First-principles data

formula	system	theory	remark	nuclear quadrupole coupling constant C_Q of ¹⁷O [MHz]
amorphous InGaZnO4 with a low mass density of 5.53 g cm⁻³	O atom (bonded to 1 In, 1 Ga and 1 Zn; 3.04 Å from the defect) at an O vacancy holding two H (charge +2; as one H on metal and a hydroxyl; the missing O was bonded to 2 In and 1 Zn; nearest metals In at 2.1 Å, In at 2.1 Å, Zn at 2.6 Å, Zn at 3.6 Å and Zn at 3.6 Å)	HSE06 on r2SCAN geometries	such values missed their lab check; a learned potential made the glass	5.97